Simulation summary

According to r2SCAN, HfNi3Ge2 (space group C2/m, No. 12) (remark: the magnetic order is undecided) has a net moment of 0.0 μB per atom.

At the r2SCAN level, CsCl-type YAg shows a net moment of 0.0 μB per atom.

At the r2SCAN level, La2NCl (space group R-3m, No. 166) shows a net moment of 0.0 μB per atom.

At the r2SCAN level, Fe8AuSe15 (space group P1) shows a net moment of 0.0 μB per atom.

According to r2SCAN, BaGaN (space group P4/nmm, No. 129) has a net moment of 0.0 μB per atom.

At the r²SCAN+rVV10 level, GdInO3 (space group P63cm, No. 185) (remark: the magnetic order is undecided) shows a net moment of 0.5 μB per atom.

At the r2SCAN level, Pd5Ag2Sb (space group I4/mmm) shows a net moment of 0.0 μB per atom.

At the r2SCAN level, Ra2Ga2O5 (space group Pbca, No. 61) shows a net moment of 0.0 μB per atom.

According to r2SCAN, MnCoAl5 (space group Cmcm, No. 63) has a net moment of 0.0 μB per atom.

At the r2SCAN level, Zr8N7 (space group C2/m, No. 12) shows a net moment of 0.0 μB per atom.

At the HSEsol level, Pb7BeSn24Te32 (space group R3m, No. 160) shows a net moment of 0.0 μB per atom.

At the r²SCAN+rVV10 level, Ba2ZnO3 (space group C2/c, No. 15) shows a net moment of 0.0 μB per atom.

At the r²SCAN+rVV10 level, Li3ZnGa6 (space group R-3m, No. 166) shows a net moment of 0.0 μB per atom.

At the r2SCAN level, PrZn8Ti7F48 (space group R-3, No. 148) (remark: 4f moments left out; the magnetic order is undecided) shows a net moment of 0.0 μB per atom.

At the r2SCAN level, CuMg2IrO6 (space group P21/c, No. 14) shows a net moment of 0.0 μB per atom.

According to r²SCAN+rVV10, SeOF2 (space group Pca21) has a net moment of 0.0 μB per atom.